Within r2SCAN+rVV10//rev-vdW-DF2, the reaction Al(N(CH3)2)* → Al* + N(CH3)2* on Al-terminated D023-ZrAl3(110) (remark: the same calculation in rev-vdW-DF2 missed its lab check; the barrier may be too low, as DFT didn't follow the whole path) is found to have an intrinsic activation energy of the surface step, from the adsorbed reactant of 0.76 eV.